Calculated properties

rev-vdW-DF2 predicts that the surface reaction SiOC(CH3)(CHC(CH3)(O))(ads) → acac(ads) + Si(ads) on Cu(111) (acac: acetylacetonate) has an oxygen-silicon distance in the activated complex (bond being broken) of 2.55 Å, a TS imaginary mode frequency with a frozen slab (absolute value) of 81 1/cm, a q_ads(TS), net Bader charge of -0.31 e and a ZPVE correction to the forward barrier height of -0.03 eV.

rev-vdW-DF2 predicts that the reaction SiOCH(CH2N(CH3)2)(CH3)* → dmap* + Si* on Ni/Si-terminated NiSi(010) (axes b < a < c) (dmap: 1-dimethylamino-2-propoxide) has an oxygen-silicon distance in the activated complex (bond being broken) of 1.73 Å, a TS imaginary mode frequency with a frozen slab (absolute value) of 97 1/cm, a q_ads(TS), net Bader charge of 0.11 e and a ZPVE correction to the forward barrier height of -0.02 eV.

rev-vdW-DF2 gives the reaction SiCl3OCH(CH3)2* → CH3CH(CH3)O* + SiCl3* on Si-terminated C49-TiSi2(021) (axes a < c < b) (remark: a lower path, on which other bonds change too, may exist) an oxygen-silicon distance in the activated complex (bond being broken) of 1.84 Å, a TS imaginary mode frequency with a frozen slab (absolute value) of 58 1/cm, a q_ads(TS), net Bader charge of -0.56 e and a ZPVE correction to the forward barrier height of -0.04 eV.

rev-vdW-DF2 gives SiI2OCH(CH2N(CH3)2)(CH3)* → dmap* + SiI2* on Ni-terminated δ-Ni2Si(100) (b < a < c) (dmap: 1-dimethylamino-2-propoxide) (remark: a lower path, on which other bonds change too, may exist) an oxygen-silicon distance in the activated complex (bond being broken) of 2.37 Å, a TS imaginary mode frequency with a frozen slab (absolute value) of 68 1/cm, a q_ads(TS), net Bader charge of -0.42 e and a ZPVE correction to the forward barrier height of -0.01 eV.

rev-vdW-DF2 predicts that the elementary step *SiClOC(CH3)(CHC(CH3)(O)) → *acac + *SiCl over PtSi(011) (Si-terminated, cell with b < a < c) (acac: acetylacetonate) (remark: the barrier may be too low, as DFT didn't follow the whole path) has an oxygen-silicon distance in the activated complex (bond being broken) of 2.90 Å, a TS imaginary mode frequency with a frozen slab (absolute value) of 51 1/cm, a q_ads(TS), net Bader charge of -0.70 e and a ZPVE correction to the forward barrier height of -0.05 eV.

rev-vdW-DF2 gives the reaction OSiO(a) → SiO(a) + O(a) on IrSi(011), Si termination, b < a < c axis convention an oxygen-silicon distance in the activated complex (bond being broken) of 4.20 Å, a TS imaginary mode frequency with a frozen slab (absolute value) of 68 1/cm, a q_ads(TS), net Bader charge of -1.44 e and a ZPVE correction to the forward barrier height of -0.04 eV.

rev-vdW-DF2 predicts that the reaction cyclo[C(CF3)CHC(CF3)OSiHO]* → SiHOC(CF3)(CHC(CF3)(O))* on Ir(211) has an oxygen-silicon distance in the activated complex (bond being broken) of 2.21 Å, a TS imaginary mode frequency with a frozen slab (absolute value) of 74 1/cm, a q_ads(TS), net Bader charge of 0.13 e and a ZPVE correction to the forward barrier height of -0.03 eV.

rev-vdW-DF2 predicts that the reaction SiClOH* → OH* + SiCl* on Si-terminated Mo5Si3(110) has an oxygen-silicon distance in the activated complex (bond being broken) of 3.18 Å, a TS imaginary mode frequency with a frozen slab (absolute value) of 73 1/cm, a q_ads(TS), net Bader charge of -0.87 e and a ZPVE correction to the forward barrier height of -0.03 eV.

rev-vdW-DF2 predicts that the dissociation of adsorbed SiO into adsorbed O and Si on Ru(0001) has an oxygen-silicon distance in the activated complex (bond being broken) of 2.16 Å, a TS imaginary mode frequency with a frozen slab (absolute value) of 240 1/cm, a q_ads(TS), net Bader charge of -0.30 e and a ZPVE correction to the forward barrier height of -0.03 eV.

rev-vdW-DF2 predicts that SiCl3OH* → SiCl3* + OH* on Si-terminated tetragonal MoSi2(112) has an oxygen-silicon distance in the activated complex (bond being broken) of 1.74 Å, a TS imaginary mode frequency with a frozen slab (absolute value) of 18 1/cm, a q_ads(TS), net Bader charge of -0.47 e and a ZPVE correction to the forward barrier height of -0.01 eV.

rev-vdW-DF2 predicts that the splitting of adsorbed SiO into oxygen and silicon adatoms on the aluminum-terminated (110) face of gamma-phase TiAl (remark: the saddle has no imaginary mode on a rigid slab) has an oxygen-silicon distance in the activated complex (bond being broken) of 1.99 Å, a q_ads(TS), net Bader charge of -2.34 e and a ZPVE correction to the forward barrier height of -0.02 eV.

rev-vdW-DF2 predicts that the surface reaction SiH3OH_ads → SiH3_ads + OH_ads over W(110) (remark: it probably has a faster way to split) has an oxygen-silicon distance in the activated complex (bond being broken) of 2.40 Å, a TS imaginary mode frequency with a frozen slab (absolute value) of 214 1/cm, a q_ads(TS), net Bader charge of -0.91 e and a ZPVE correction to the forward barrier height of -0.01 eV.